Calculated properties

Formula & System & Method & Remark & Quadrupole coupling C_Q of ¹⁷O [MHz] \\
\hline
amorphous oxide with a metal composition of In:Ga:Zn = 2:1:3 & O atom (bonded to 1 In, 2 Ga and 1 Zn; 3.30 Å from the defect) at an O vacancy with one H 3.7 Å away (charge +1; as H on metal; the missing O was bonded to 3 In and 2 Zn; the metals nearest to the vacant site are Zn at 2.2 Å, In at 2.2 Å, In at 2.3 Å, In at 2.5 Å and Zn at 2.5 Å) & HSE06 on r2SCAN geometries & such values missed their lab check; a learned potential made the glass; the sign means little, as η is near 1 & 3.42 \\